Simulation summary

| Formula | Symmetry | Functional | Result |
|---|---|---|---|
| Mg2Pd3In | R-3m | DFT-HSE06 | enthalpy of formation -0.63 eV atom⁻¹ |
| InNiBi | F-43m | DFT-HSE06 | calculated electronic band gap 0.00 eV |